Simulation summary

| formula | space group | functional | volume-specific absorption cross-section σ_abs/V of a small sphere in H₂O (400–700 nm) [μm²/μm³] | volume-specific absorption cross-section σ_abs/V of a small sphere in H₂O (700–1350 nm) [μm²/μm³] |
|---|---|---|---|---|
| Ca3YZr2N6 | C2/m, No. 12 | r2SCAN meta-GGA | 12 | 11 |
| Ca2Co5B4 | Fmmm | r2SCAN meta-GGA | 20 | 5.5 |